Simulation summary

DFT-LDA run on Pb2ZnSTe2 in P3m1 finished: computed bandgap = 0.73 eV
PW91 run on GeBi2Te4, freestanding sheet, uniaxially strained in-plane by +1.6%, normal to a shortest lattice vector finished: computed bandgap = 0.96 eV